oxygen vacancy with incorporated nitrogen near the interface between amorphous HfO2 and the amorphous In3GaZn2O8 beneath it (0.1 Å into the amorphous HfO2 from interface 1) was studied in TASK (remark: one site in one model; shallow levels aren't counted; includes a wider rearrangement of the stack; a more oxidized form may be more stable), where its stable charge with the Fermi level at the VBM of amorphous In3GaZn2O8 equals 5 e.